{"compound": "Tl6PbCd9Te6F14", "space_group": "No. 119", "method": "derived from HSE06 and from an estimate of the branch point (r²SCAN+rVV10)", "shifted charge neutrality level (CNL) above the VBM [eV]": 0.78}
{"compound": "PtSTe/HfS2 bilayer", "method": "r²SCAN+rVV10", "remark": "unreliable, as it has next to no gap", "Eb [meV/Å^2]": 14.7, "d_int [Å]": 3.56, "interfacial dipole shift [eV]": -0.209}
{"compound": "Y3Co2Te2", "space_group": "No. 164", "system": "partner: Mg(0001)", "method": "a learned potential, on a structure that it relaxed and DFT didn't", "interfacial work of adhesion to (0001)-oriented magnesium, with both relaxation and energies from an ML potential rather than DFT [J/m²]": 1.42}
{"compound": "cubic BaF2 (110) on an orthorhombic MgTe2O5 (001) substrate", "method": "r²SCAN+rVV10 with HSE06 band edges", "VBO (BaF2 relative to MgTe2O5) [eV]": -3.45, "CBO (BaF2 relative to MgTe2O5) [eV]": 2.11}
{"compound": "tetragonal LaOF (100) on a cubic InP (110) substrate", "method": "r²SCAN+rVV10 with HSE06 band edges", "VBO (LaOF relative to InP) [eV]": -2.61, "CBO (LaOF relative to InP) [eV]": 2.40}
{"compound": "Fd-3m Ge(111) on P-3m1 Rb2PtC2(11-20)", "method": "r²SCAN+rVV10", "interface separation energy [J/m²]": 1.03, "d_min (film–substrate) [Å]": 2.50, "interface dipole (ID) [eV]": 2.60}
{"compound": "AlGaN (12.5% Al)/AlGaN (81.25% Al) heterojunction, pseudomorphic on GaN(0001)", "method": "HSE06+SOC", "remark": "this method failed a lab check: barrier for holes", "VBO (Al0.125Ga0.875N relative to Al0.8125Ga0.1875N) [eV]": 0.336}
{"compound": "Fm-3m Mg2Ge(111) on I4/mmm BaO2(001)", "method": "r²SCAN+rVV10 with HSE06 band edges", "VBO (Mg2Ge relative to BaO2) [eV]": 3.04, "CBO (Mg2Ge relative to BaO2) [eV]": -0.396}
{"compound": "film of body-centered cubic Mo (110) on orthorhombic WTe2 (001)", "method": "r²SCAN+rVV10", "interface separation energy [J/m²]": 1.55, "d_min (film–substrate) [Å]": 2.71, "contact potential difference Φ(Mo) − Φ(WTe2) [eV]": -0.0651}
{"compound": "film of cubic NaCl (100) on trigonal Mg3Sb2 (0001)", "method": "r²SCAN+rVV10", "interface separation energy [J/m²]": 0.481, "d_min (film–substrate) [Å]": 2.57, "interface dipole (ID) [eV]": -0.882}
{"compound": "cubic SrTiO3 (100) on a cubic ZnTe (100) substrate", "method": "r²SCAN+rVV10 with HSE06 band edges", "VBO (SrTiO3 relative to ZnTe) [eV]": -2.08, "CBO (SrTiO3 relative to ZnTe) [eV]": -0.783}
{"compound": "film of cubic KMgF3 (100) on cubic CaS (100)", "method": "r²SCAN+rVV10", "interface separation energy [J/m²]": 1.06, "d_min (film–substrate) [Å]": 2.51, "interface dipole (ID) [eV]": -0.419}
{"compound": "film of TiO2 (101) (I41/amd) on rhombohedral GeTe (11-20)", "method": "r²SCAN+rVV10", "interface separation energy [J/m²]": 0.344, "d_min (film–substrate) [Å]": 1.98, "interface dipole (ID) [eV]": 0.228}
{"compound": "TaTe4Br homobilayer", "method": "r²SCAN+rVV10", "interlayer normal stiffness [GPa/nm]": 47.3, "shear stiffness Ks [GPa/nm]": 12.0, "interlayer distance between facing atomic planes [Å]": 2.15}
{"compound": "film of rhombohedral PdCoO2 (0001) on tetragonal SnO2 (101)", "method": "r²SCAN+rVV10", "d_min (film–substrate) [Å]": 1.98, "interface dipole (ID) [eV]": -1.97}
{"compound": "Ca2PbTiO6", "space_group": "No. 31", "method": "PBEsol", "E_f [eV/atom]": -2.5}